Calculated properties

| Compound | Space group | Case | Theory | Remark | Result |
|---|---|---|---|---|---|
| hafnium dioxide (HfO$_2$) | Pca2$_1$ | P$_\text{i}$ defect | r2SCAN | - | distance from the P atom to its nearest neighbour, O (charge +5) 1.69 Å; distance from the P atom to its nearest neighbour, O (charge +3) 1.56 Å; distance from the P atom to its nearest neighbour, O (charge +1) 1.63 Å; distance from the P atom to its nearest neighbour, O (charge -1) 1.70 Å; distance from the P atom to its nearest neighbour, Hf (charge -3) 2.35 Å |
| the gas-phase dissociative electron attachment e⁻ + GeMeBr → GeBr⁻ + CH3 | - | - | CCSD(T)//ωB97X-D3(BJ) | not checked against measurements | thermochemical threshold energy at 0 K 1.28 eV |
| iridium (Ir) | Fm$\bar{3}$m | substitutional Ti on the Ir site at the 1/2⟨110⟩ edge dislocation, b = 1/2⟨110⟩, line direction ⟨112⟩, slip plane (111), defect spacing of 9.4 Å along the line | RPBE on PBEsol geometries | the same calculation in r2SCAN missed its lab check in other metals | binding energy to the dislocation (positive if they attract) 0.47 eV |
| wurtzite MgO with 4 Be for Mg in 16 formula units | - | most stable configuration found, fully relaxed cell | HSE06 on r2SCAN+rVV10 geometries | not checked against measurements; the wurtzite cell's phonons weren't tested | energy relative to the rock-salt phase -31.0 meV per formula unit |
| amorphous Al$_2$O$_3$ with 7.2×10¹⁴ OH/cm² | - | reaction C6H6O3P* + H* → C6H6 + HO3P* at a full inhibitor layer of phenylphosphonic acid (bound by PhPO3H2 + OH* → PC6H6O3* + H2O; 3.6 per nm²), in-plane cell area 1.11 nm² | transition-state theory on rev-vdW-DF2//r2SCAN+rVV10 | r2SCAN+rVV10 missed its lab check on layers' densities and losses; a higher saddle may lie on the way; one patch of a glass that a learned potential made; the loss may only thin the layer; the slab has a lower form | log10 of the net rate per site in s⁻¹, ignoring competing reactions (150 °C) -16.3; log10 of the net rate per site in s⁻¹, ignoring competing reactions (250 °C) -10.7; log10 of the net rate per site in s⁻¹, ignoring competing reactions (350 °C) -6.9; log10 of the net rate per site in s⁻¹, ignoring competing reactions (450 °C) -4.1 |
| amorphous oxide with a metal composition of In:Ga:Zn = 1:3:2 | - | O atom (bonded to 1 In, 1 Ga and 1 Zn; to 1 Ga and 2 Zn without the defect; 2.87 Å from the defect) at an O vacancy (charge +2; the missing O was bonded to 2 In and 2 Zn; nearest metals In at 2.0 Å, In at 2.2 Å, Zn at 2.7 Å, Zn at 3.2 Å and Zn at 3.7 Å) | LAK on r2SCAN geometries | such values missed their lab check; a learned potential made the glass | quadrupole coupling C_Q of ¹⁷O 4.65 MHz |
| La2O3 | P-3m1 | A-type structure, in shear on (10-11) along [-12-10], other stresses relaxed | r2SCAN | the indices depend on the axes' setting, which may be turned 180° about c from the usual one | strain normal to the plane (at 21% shear strain) 0.8 %; strain normal to the plane (at 24.5% shear strain) 1.3 %; strain normal to the plane (at 28% shear strain) 1.9 %; strain normal to the plane (at 31.5% shear strain) 2.6 %; strain normal to the plane (at 35% shear strain) 3.5 % |
| S on the Ni site at the Σ3 (111)[1$\bar{1}$0] symmetric tilt grain boundary of CsCl-type NiAl | - | segregant areal density 1.76 nm^-2 | LAK + Landauer transport | the same calculation in r2SCAN missed its lab check on pure metals' clean boundaries; may not be converged | specific resistance added to the clean boundary's 0.476 fΩ m²; specific resistance 1.19 fΩ m²; mean electron reflection probability 56.3 %; Landauer conductance per area 0.4715 ×10¹⁵ S/m² |
| polar orthorhombic (Pca2_1) Hf$_{0.5}$Zr$_{0.5}$O$_2$, Y on 12.5% of cation sites, Ce on 6.25% of cation sites, compensating O vacancies on 3.12% of O sites | - | stress-free, one Hf$_{13}$Zr$_{13}$Y$_4$Ce$_2$O$_{62}$ SQS, monodomain, 1 = long axis, 3 = polarization direction with fluorite as the nonpolar reference | r2SCAN+rVV10 | not checked against measurements; the polar phase is strongly distorted; a more distorted form of the stress-free polar phase is lower | elastic constant C11 348 GPa; elastic constant C22 403 GPa; elastic constant C33 396 GPa; elastic constant C23 140 GPa; elastic constant C13 118 GPa; elastic constant C12 134 GPa |
| gas-phase dissociative electron attachment e⁻ + TeMe(CF3) → Te(CF3)⁻ + CH3 | - | - | ωB97M-V//ωB97X-D3(BJ) | not checked against measurements | thermochemical threshold energy at 0 K -0.27 eV |
| the gas-phase dissociation Si(OMe)3(O2CH)⁻ → Si(OMe)3⁻ + O2CH | - | - | ωB97M-V//ωB97X-D3(BJ) | not checked against measurements; the ion is at best metastable | dissociation energy at 0 K 3.71 eV |
| gas-phase ion-pair formation e⁻ + NbO(OMe)3 → Nb(OMe)3⁺ + O⁻ + e⁻ | - | - | r2SCAN-D4//ωB97X-D3(BJ) | not checked against measurements | thermochemical threshold energy at 0 K 11.94 eV |
| the gas-phase dissociation SiCl2Br⁻ → SiClBr + Cl⁻ | - | - | ωB97M-V//ωB97X-D3(BJ) | not checked against measurements | dissociation energy at 0 K 2.24 eV |
| IGZO (ZnInGaO$_4$) | R3m | Ag$_\text{Ga}$ defect, at the chemical-potential limit giving the lowest formation energy, Δμ(Ag) = 0 eV, Δμ(Ga) = -3.76 eV (elemental references) | r2SCAN with HSE06 band edges | not checked against measurements | formation energy with Fermi level at valence band top (charge 0) 1.98 eV; formation energy with Fermi level at valence band top (charge -1) 3.98 eV; formation energy with Fermi level at valence band top (charge -2) 7.21 eV; formation energy with Fermi level in mid gap 1.98 eV |
| Al(C$_2$H$_5$)$_3$Br adsorbed on Al$_3$Sc(111) exposing both Al and Sc atoms | - | - | rev-vdW-DF2 | this method missed its lab check | formation energy (against Al(s), HBr(g), CH4(g) and H2(g)) 1.58 eV |
| interface of SiO$_2$ on Si$_{0.5}$Ge$_{0.5}$(001) (strained to match Si) with a nearby Si dangling bond whose three back bonds go to Ge, O and Si | - | 0.7 Å into the Si0.5Ge0.5 from interface 2, total charge 0, reaction: Si-H → bare Si + H in a nearby bond | r2SCAN | one path at one site in one model; only H's modes are counted; the same calculation in HSE06 missed its lab check | zero-point correction to the forward barrier (with hydrogen) -0.073 eV; zero-point correction to the forward barrier (with deuterium) -0.052 eV; zero-point correction to the reverse barrier (with hydrogen) -0.046 eV; zero-point correction to the reverse barrier (with deuterium) -0.033 eV; zero-point correction to the reaction energy (with hydrogen) -0.027 eV; zero-point correction to the reaction energy (with deuterium) -0.019 eV |
| single Co atom on freestanding graphene with a four-atom vacancy (one C atom and its three neighbours missing) | - | - | rev-vdW-DF2 on r2SCAN+rVV10 geometries | the same calculation in r2SCAN+rVV10 missed its lab check | binding energy (at its deepest site, against the free atom, positive if bound) 3.88 eV; energy relative to an adatom on the pristine sheet (at its deepest site) -3.10 eV |
| substitutional Ba on the Al site at the 180° domain wall lying in the (10$\bar{1}$0) plane of wurtzite AlN | - | inversion boundary IDB* with zigzag structure, defect with q = -1, periodic wall area 93 Å² per defect, wall moved without bending | r2SCAN on r2SCAN+rVV10 geometries | not checked against measurements | barrier for the same area of wall without the defect 3.110 eV |
| intermediate in the gas-phase ligand-exchange reaction TiF$_4$ + AlH$_3$ → TiHF$_3$ + AlH$_2$F | - | singlet, with both the reactant and the product bonds | ωB97X-D3(BJ) | - | Ti-F distance (bond that the reaction breaks) 2.02 Å; Ti-F Mayer bond order (bond that the reaction breaks) 0.37; Al-H distance (bond that the reaction breaks) 1.74 Å; Al-H Mayer bond order (bond that the reaction breaks) 0.41; Ti-H distance (bond that the reaction forms) 1.82 Å; Ti-H Mayer bond order (bond that the reaction forms) 0.56 |
| α-cristobalite SiO2(101) with 4.9 single silanols per nm² | - | surface O atom (bonded to H and Si, and to Al of the adsorbate; donating an H bond to O; level with the adsorbate-free surface's top heavy atom) beside the adsorbed product of the step O-AlMe(OiPr)* + O3 → O-Al(OiPr)(CH2-OOOH)* (earlier: AlMe2(OiPr) monomer binds at O-H and loses Me as CH4), coverage 0.61 per nm² | r2SCAN+rVV10 | the product may have lower forms | bond length O-H 1.03 Å; bond length O-Si 1.67 Å; bond length O-Al (to the adsorbate) 1.89 Å; hydrogen-bond length from H to its acceptor (donated to O) 1.51 Å |
| amorphous indium gallium zinc oxide (In:Ga:Zn = 2:2:1 in atomic ratio) with interstitial hydrogen | - | model 7 (168 atoms/cell), Fermi level at E$_C$, reservoir ½H$_2$ | DD-PBE0 | a learned potential made the glass; the activation energy is too high, to judge by measurements | lowest formation energy plus long-range migration barrier (charge +1) 0.74 eV |
| beta-Ga2O3 | C2/m | Mn on Ga's site, charge 0, spin 2, on the Ga site with 6 O at a mean 2.00 Å, about C1 symmetry | DD-PBE0 on HSE06 geometries | - | net spin on all the Ga atoms 0.03 electrons; net spin on all the Mn atoms 3.78 electrons; net spin on all the O atoms 0.19 electrons |
| W at the Σ9 (114)[1-10] symmetric tilt grain boundary in bcc Mo | - | 1.19 solute atoms per nm² | r2SCAN | this method missed its lab check; the solute's site lies off the boundary plane | segregation energy from its most stable site in bulk Mo (negative if bound) (most stable site) 0.01 eV |
| OSG (SiCOH) with a Si-CH$_2$-Si to Si-O-Si ratio of 1:3 (Si$_{32}$C$_{16}$O$_{48}$H$_{32}$ cell) | - | reaction Si-C + NH3 → Si-NH2 + H-C of one molecule with one Si-C bond, transition state for one representative 1.87 Å Si–C bond, attacked Si coordinated by 2 O and 2 C, leaving C by 2 H and 2 Si at 108°, 108° and 120° to that bond | r2SCAN+rVV10 | the glass is a bond-switching model | Bader charge of the attacked Si 3.07 e; Bader charge of the leaving C -1.24 e; Bader charge of the molecule's N -1.48 e; Bader charge of the transferred H 0.49 e |
| loss of F⁻ from AsFCl on gas-phase electron attachment to leave neutral AsCl | - | - | CCSD(T)//ωB97X-D3(BJ) | not checked against measurements | thermochemical threshold energy at 0 K 0.99 eV |
| one NH3 molecule on free-standing graphene with a six-atom hole (one ring) whose 6 rim atoms each carry one H | - | - | rev-vdW-DF2 on r2SCAN+rVV10 geometries | r2SCAN+rVV10 missed its lab check on the few such cases measured | adsorption energy (in its physisorption well, negative if bound) -0.360 eV |
| BN | F-43m | Fe on B's site, in its lowest form at each charge | HSE06 | not checked against measurements | relaxation volume (charge 0) 10.2 Å³; slope of the formation energy with tensile biaxial strain in the (001) plane (charge 0) -401 meV/%; slope of the formation energy with tensile strain under uniaxial stress along [110] (charge 0) -202 meV/% |
| aqueous cleavage of the Si-N bond of SiF3-NHSiH3 (a cluster model of silicon nitride) by water (helped by NH4⁺) | - | 3 added explicit waters, c(etchant) = 1 mol/L, along the associative path | ωB97M-V/SMD//B3LYP-D4 | this method missed its lab check | Gibbs energy of the reactant complex relative to the separated reactants (25 °C) 27.3 kJ/mol; Gibbs energy of the first transition state relative to the separated reactants (Si-O forms, 25 °C) 31.5 kJ/mol; Gibbs energy of the first intermediate relative to the separated reactants (adduct, 25 °C) 17.7 kJ/mol; Gibbs energy of the second intermediate relative to the separated reactants (adduct, 25 °C) 27.6 kJ/mol; Gibbs energy of the third intermediate relative to the separated reactants (adduct, 25 °C) -11.5 kJ/mol; Gibbs energy of the product complex relative to the separated reactants (25 °C) -39.9 kJ/mol |
| perovskite-type SrTiO$_3$ in which lanthanum replaces 1 of the strontium atoms and nitrogen replaces 1 of the oxygen atoms in 4 formula units | - | minimum-energy configuration among those sampled, fully optimized, P1 symmetry, a ≤ b ≤ c in pseudocubic notation | LDA | not checked against measurements; omits the quantum motion that keeps real SrTiO3 non-polar; includes local shifts around the defects | mean polar displacement of Ti along a 0.011 Å; mean polar displacement of Ti along b 0.031 Å; mean polar displacement of Ti along c 0.004 Å |
| silicon-doped GaAs (F-43m) with a dopant concentration of 6.9×10²⁰ atoms/cm³ (3.12% of the arsenic replaced) | - | neutral dopants in a periodic supercell, undoped r2SCAN lattice parameters, without SOC | TASK on r2SCAN geometries | not checked against measurements | Fermi level below the valence band edge 0.228 eV; Fermi level below the conduction band edge 1.748 eV |
| Zr–O scission reaction between H$_3$PO$_4$ and a water-solvated zirconium silicate cluster (Zr(OH)$_3$-OSi(OH)$_3$) | - | 3 extra explicit H2O, [etchant] = 1 M, incoming ligand coordinates to the metal first | ωB97M-V/SMD//B3LYP-D4 | this method missed its lab check; includes the metal's uptake of water; the metal may hold too few waters; forms with a further bridge, which can be much lower, were left out | electronic energy of the product complex relative to the separated reactants -145.1 kJ/mol |
| amorphous oxide with a metal composition of In:Ga:Zn = 4:1:1 | - | O atom (bonded to 2 In, 1 Ga and 1 Zn at 2.04 to 2.22 Å), pristine structure from quench run 4 | r2SCAN | such values missed their lab check; a learned potential made the glass | quadrupole coupling C_Q of ¹⁷O 3.13 MHz; field-gradient asymmetry η 0.45 |